- MoIr3 (P63/mmc, no. 194), (0001) slab, film 8.7 angstroms in thickness: PBEsol density of states within about 0.2 eV of the Fermi level 0.764 states/eV per atom
- KIrF6 (R-3m, no. 166), (11-20) slab, film 15.2 angstroms in thickness: r²SCAN+rVV10 largest spin moment on one atom 1.054 μB
- CaY3Zr2N6 (C2/m, no. 12), (100) slab, film 14.2 angstroms in thickness: HSE06 work function 2.4 eV
- WMoAl2 (P4mm, no. 99), neutral Mo vacancy, 32-atom simulation cell: PBEsol density of states within about 0.4 eV of the Fermi level 0.504 states/eV per atom
- B2NP (P-4m2, no. 115): HSE06 computed smallest direct gap 2.190 eV
- NbRu5 (Cmmm), (100) surface, 3.8 Å film: PBEsol density of states within about 0.2 eV of the Fermi level 1.612 states/eV per atom
- W3B2 (P4/mbm, no. 127): HSE06 density of states within about 0.4 eV of the Fermi level 0.352 states/eV per atom
- Pd5Ag2Bi (C2/m, no. 12), neutral Ag vacancy, 32-atom cell, μi = μi(pure element): optPBE-vdW (remark: doubtful: it includes the strain energy of another functional's geometry) formation energy 1.1 eV
- InGa3P3As (R3m, no. 160), (11-20) slab, film 9.9 angstroms in thickness: PBEsol computed band gap 0.8 eV
- Hf4CuZn (P4/mcc, no. 124), neutral Cu vacancy, 24-atom simulation cell: r2SCAN density of states within about 0.4 eV of the Fermi level 0.963 states/eV per atom
- Y4CuIn (P21/m, no. 11), (010) slab, film 10.4 angstroms in thickness: PBEsol density of states within about 0.2 eV of the Fermi level 1.267 states/eV per atom
- HfZrTiS6, sheet: HSEsol computed widest gap near the Fermi level 1.468 eV, computed gap between filled and empty levels 1.468 eV
- CdFe2O4 (I41/amd, no. 141), neutral Fe vacancy, 28-atom cell, μi = μi(pure element): PBEsol (remark: doubtful: the cells may be in different spin or electronic states, so their differences needn't come from the stated change) formation energy 1.9 eV
- TiHfCN (P4mm, no. 99), C-site P (site 1 of 3), site fraction 1/12: HSE06 density of states within about 0.4 eV of the Fermi level 0.236 states/eV per atom
- SrZnC2N4 (P21/m, no. 11): LC-ωPBE computed widest gap near the Fermi level 9.722 eV, computed gap between filled and empty levels 9.722 eV
- Mg4La5Ag (P4/mmm), neutral Mg-on-Ag antisite, 40-atom cell, from the pure elements: HSE06 (remark: doubtful: it includes the strain energy of another functional's geometry) formation energy 0.4 eV